DFT results

[r²SCAN+D3(BJ)] Zn10Cu2Sc [P-1], neutral missing Zn atom (12-fold site), 26-atom cell, from the pure elements (remark: doubtful: it includes the strain energy of another functional's geometry): formation energy = 1.3 eV
[DD-r²SCANH] gallium(II) sulfide [R-3m], Si at the S position, 1 in 14: calculated gap between filled and empty levels = 1.327 eV
[HSE06] In4TeS3 [Pm], neutral missing S atom (site 2 of 3), 32-atom cell: calculated widest gap near the Fermi level = 1.021 eV, calculated gap between filled and empty levels = 1.021 eV
[N12] TaW2 [C2/m], (001) surface, 6.1 Å film (remark: doubtful: it includes the strain energy of another functional's geometry): surface energy = 3.8 J/m²
[revPBE0] In3AlP2Sb2 [Fmm2]: calculated widest gap near the Fermi level = 1.363 eV, calculated gap between filled and empty levels = 1.363 eV
[GAM] Sc2S2Se [Immm]: calculated band gap = 1.4 eV
[r2SCAN] tetragonal triuranium silicide (1 0 1) surface, 9.7 Å film: work function = 3.5 eV
[LDA] BiLaO4 (0 0 1) surface [C2/c], 8.3 Å film: calculated band gap = 0.9 eV
[HSE06] AgP3O8 (1 1 0) surface [C2/m], 12.3 Å film: ionization energy = 7.6 eV
[HSE06] magnesium boron nitride [P4/mmm], Be at the Mg position (4-fold site), 1 in 12: calculated widest gap near the Fermi level = 1.437 eV, calculated gap between filled and empty levels = 1.437 eV
[r2SCAN] Al4As3Sb [P3m1], neutral Al interstitial, 64-atom cell: largest shift of a host atom = 0.294 Å
[r2SCAN] BiZnBaSb [I4/mmm]: calculated band gap = 0.0 eV